{"formula": "gas-phase dissociative ionization e⁻ + MoO2Cl(NEt2) → MoO2(NEt2)⁺ + Cl + 2 e⁻", "xc": "r2SCAN-D4//ωB97X-D3(BJ)", "remark": "not checked against measurements", "thermodynamic energy threshold E_thr at 0 K [eV]": 12.15}
{"formula": "the gas-phase dissociative electron attachment e⁻ + MgCl(OEt) → MgCl⁻ + OEt", "xc": "CCSD(T)//ωB97X-D3(BJ)", "remark": "not checked against measurements; a structure keeps a stray imaginary mode", "thermodynamic energy threshold E_thr at 0 K [eV]": 2.57}
{"formula": "gas-phase dissociative electron attachment e⁻ + Mg(vinyl)Cl → MgCl⁻ + C2H3", "xc": "ωB97M-V//ωB97X-D3(BJ)", "remark": "not checked against measurements", "thermodynamic energy threshold E_thr at 0 K [eV]": 1.50}
{"formula": "gas-phase dissociative ionization e⁻ + SiPhCl3 → SiPhCl2 + Cl⁺ + 2 e⁻", "xc": "r2SCAN-D4//ωB97X-D3(BJ)", "remark": "not checked against measurements", "thermodynamic energy threshold E_thr at 0 K [eV]": 17.63}